DFT results

ωB97M-V/SMD//B3LYP-D4 gives the intermediate in the aqueous cleavage of the B-F bond of [B(OH)F2-F]⁻ by acid hydrolysis with H3O⁺ (3 further explicit waters, etchant at 1 mol/L, dissociative path; at this point: with the bond broken and nothing in its place) a B-F Wiberg bond order (bond to the leaving group) of 0.09, an IAO partial charge of the central B of 1.12 e and a charge of the departing F atom in the intrinsic atomic orbital basis of -0.56 e.